Simulation summary

ordered Mg$_{0.75}$Hg$_{0.25}$S(100) slab (space group Pmn2$_1$), outermost layer MgHgS$_2$, subsurface Mg$_2$S$_2$, from the bulk band edges by r²SCAN -> EA 4.02 eV
TlAgTe(100) slab (space group Pnma), outermost layer Tl, subsurface Ag, from the bulk band edges by r2SCAN+rVV10 -> EA 3.48 eV
Sb2Se3 (space group Fdd2), (100) surface, ending in Sb over Se, from the bulk band edges by HSE06 -> EA 3.99 eV [experiment: Sb2Se3 (Pnma): electron affinity = 4.15 eV]
Ba(OH)I (space group Pnma), (100) surface, ending in H over Ba, from the bulk band edges by HSE06 -> EA 0.29 eV
Gd$_2$IrO$_6$(010) slab (space group P2$_1$2$_1$2$_1$), outermost layer Gd, subsurface O, from the bulk band edges by r²SCAN -> EA 3.35 eV
Lu3CuO6 (space group P-1), (012) surface, ending in O over O and LuO, from the bulk band edges by r²SCAN -> EA 5.74 eV
SrV$_2$O$_5$(001) slab (space group Pmmn), outermost layer 2 O, subsurface Sr, from the bulk band edges by r2SCAN+U -> EA 2.78 eV
ordered inverse spinel magnesium indate(100) slab (space group P4$_1$22), outermost layer a half layer of O, subsurface a half layer of In, a half layer of O and MgIn$_3$O$_4$, from the bulk band edges by HSE06 -> EA 4.68 eV
ordered BeTe$_{0.75}$Se$_{0.25}$(100) slab (space group P$\bar{4}$m2), outermost layer Be$_2$Te$_2$, subsurface Be$_2$TeSe, from the bulk band edges by HSE06 -> EA 3.18 eV
SbS$_2$(31$\bar{1}$) slab (space group C2/m), outermost layer S, subsurface Sb, from the bulk band edges by HSE06 -> EA 4.20 eV
Li$_7$Nb$_8$O$_{24}$(001) slab (space group P1), outermost layer O, subsurface O, O and 2 Nb, from the bulk band edges by r²SCAN -> EA 6.32 eV
SrVHTeO$_6$(100) slab (space group P2$_1$/c), outermost layer O, subsurface VO, from the bulk band edges by r²SCAN -> EA 4.50 eV
ZnBe$_3$Te$_4$(110) slab (space group P$\bar{4}$3m), outermost layer ZnBeTe$_2$, subsurface Be$_2$Te$_2$, from the bulk band edges by HSE06 -> EA 2.88 eV
Ga(SO$_4$)F(001) slab (space group C2/c), outermost layer a half layer of Ga, subsurface O, from the bulk band edges by r²SCAN -> EA 4.76 eV
Bi$_2$O$_2$(SO$_4$) (space group C2/c), (110) surface plane, outermost layer Bi, subsurface Bi and 5 O, from the bulk band edges by r²SCAN -> EA 2.32 eV
ordered Sc$_{0.25}$Al$_{0.75}$N(11$\bar{1}$) slab (space group Cm), outermost layer ScAlN$_2$, subsurface Al$_2$N$_2$, from the bulk band edges by HSE06 -> EA -0.23 eV
BiCuO$_3$(001) slab (space group Pnma), outermost layer Bi (out of Bi$_2$Cu$_2$), subsurface 2 O, O, BiCu$_2$ (out of Bi$_2$Cu$_2$) and O, from the bulk band edges by r²SCAN -> EA 3.03 eV
ordered Mg$_{0.5}$Zn$_{0.5}$O(100) slab (space group Pna2$_1$), outermost layer MgZnO$_2$, subsurface MgZnO$_2$, from the bulk band edges by r²SCAN -> EA 3.37 eV
CdGa4Sb4Se (space group R3m), (11-20) surface, ending in CdGa4Sb4Se over CdGa4Sb4Se, from the bulk band edges by r2SCAN+rVV10 -> EA 4.26 eV
Y$_3$SbO$_7$(001) slab (space group Cmcm), outermost layer 2 O, subsurface YSb, from the bulk band edges by HSE06 -> EA 1.76 eV
BaRh$_2$Ge$_4$S$_6$(010) slab (space group Pbca), outermost layer a half layer of Ba, subsurface S, from the bulk band edges by r²SCAN -> EA 0.80 eV
MoMn$_2$P$_{12}$(001) slab (space group C2/c), outermost layer P, subsurface Mn, from the bulk band edges by r²SCAN -> EA 4.79 eV
Na$_5$MnO$_4$(100) slab (space group Pmn2$_1$), outermost layer NaMnO$_2$, subsurface Na, from the bulk band edges by r2SCAN+U -> EA 2.03 eV
LaY2TaO7 (space group Cmcm), (110) surface, ending in half a plane of O over 3 O, from the bulk band edges by r²SCAN -> EA 2.97 eV